Simulation summary

FeSi2 (space group P4/mmm) by rMS-RPBEl -> formation energy per atom -0.35 eV/atom [measured: formation enthalpy = -77.8 kJ/mol, or -0.269 eV/atom (tetragonal)]